First-principles data

orthorhombic Cd2HgSe3 (Cmc2_1, #36); DFT (r2SCAN); cell volume per atom: 29.1 Å3/atom
orthorhombic ClH2HgN (Pmma, #51), ε_[010] = +1%, uniaxial; rVV10 (remark: without LO-TO splitting); top zone-centre optical mode: 3235 1/cm
monoclinic C2NTi6Zr3 (C2/m, #12); PET-MAD-S 1.6 (machine-learned potential); transverse acoustic velocity vT in polycrystalline form: 3.913 km s⁻¹; Debye temperature from elastic constants: 518.3 K
monoclinic Li4N6Sn2Sr3 (C2/m, #12); hybrid DFT (HSE06); formation enthalpy: -0.41 eV per atom
rhombohedral BaBi2Hf (R-3m, #166); v2-sregTM; N(E) within ~0.2 eV of EF: 0.229 states/eV per atom; mean carrier speed at the Fermi energy: 5.533 10⁵ m/s
hexagonal BiInO2 (P6_3/mmc, #194), under biaxial strain of -1.2% in the (11-20) plane; PET-OMat-S (machine-learned potential); energy relative to the unstrained structure: 3.030 meV per atom; half-trace of the in-plane stress tensor (compression negative): -2.423 GPa
tetragonal CuRu2Ta (I-4m2, #119); MACE-MPA-0 (machine-learned potential); formation enthalpy: -0.06 eV per atom
tetragonal ordered Mg0.8Zn0.2O (I4/m, #87); DFT (LDA); calculated direct band gap: 3.941 eV
hexagonal zirconium(II) oxide (P-62m, #189), using the TiO cell parameters; MS2; N(E) within ~0.2 eV of EF: 0.043 states/eV per atom
tetragonal Al2BeTe4 (I-4, #82); DFT (PBEsol); hole effective mass (harmonic mean over directions): 0.298 mₑ; Hill-averaged shear modulus GH: 24.29 GPa; Hill-averaged Young's modulus: 60.16 GPa; elastic stiffness constant C11: 60.32 GPa; elastic stiffness constant C12: 30.36 GPa; elastic stiffness constant C13: 26.37 GPa
NaLuRuH6 (F-43m); vdW-DF2; calculated energy gap: 2.62 eV
LiAuS (Cmme); DFT (r2SCAN); static dielectric constant κ: 9.1
orthorhombic titanium trisulphide (Cmcm, #63); PET-MAD-S 1.6+D3(BJ) (machine-learned potential) (remark: without LO-TO splitting); top zone-centre optical mode: 573 1/cm; vs measured: TiS3 (P21/m): highest zone-centre phonon = 562 cm⁻¹ (298 K, Ag mode, Raman)
tetragonal ILaO4Sc2 (P4/mmm, #123); DFT (LDA) (remark: doubtful: the cell isn't fully relaxed); cell volume per atom: 16.2 Å3/atom
NbRuIrCu (Pmmm); MACE-MPA-0 (machine-learned potential) (remark: without LO-TO splitting); top zone-centre optical mode: 231 1/cm
orthorhombic AlGaS2Se2Sr (Ama2, #40); PET-OMat-S (machine-learned potential); bulk modulus K: 32 GPa
orthorhombic Au4CuGa (Cmmm, #65); DFT (PBEsol); N(E) within ~0.2 eV of EF: 0.336 states/eV per atom; Hill-averaged shear modulus GH: 22.09 GPa; Hill-averaged Young's modulus: 63.32 GPa; direction-averaged Drude plasma frequency: 7.717 eV; (ρλ)_avg over directions: 8.973 10⁻¹⁶ Ω m²; Poisson's ratio (Voigt–Reuss–Hill average): 0.433
Sn2Ge7Si3 (P3m1); DFT (PBEsol); Hill-averaged shear modulus GH: 43.50 GPa; Hill-averaged Young's modulus: 106.7 GPa; elastic stiffness constant C12: 36.47 GPa; elastic stiffness constant C13: 25.90 GPa; elastic stiffness constant C33: 151.2 GPa; elastic stiffness constant C44: 34.80 GPa
trigonal HfN3TiV (P3m1, #156), under biaxial strain of +0.8% in the (0001) plane; PET-OMat-S (machine-learned potential) (remark: without LO-TO splitting); top zone-centre optical mode: 551 1/cm
monoclinic BiO4Sc (C2/c, #15); r2SCAN+rVV10; hole effective mass (harmonic mean over directions): 3.000 mₑ
trigonal BiLaO6Ru (P312, #149); PBEsol+U; largest on-site spin moment: 1.491 Bohr magnetons
orthorhombic Fe3Mn2 (Fmmm, #69), P = 6 GPa; HSE12s; N(E) within ~0.2 eV of EF: 0.416 states/eV per atom; degree of spin polarisation around EF: -44.16 %; largest on-site spin moment: 4.235 Bohr magnetons
Rb2PbCd2Se4 (C2/m); r2SCAN+rVV10; cell volume per atom: 30.7 Å3/atom
monoclinic Ba2IN2 (C2/c, #15); BEEF-vdW; formation enthalpy: -1.11 eV per atom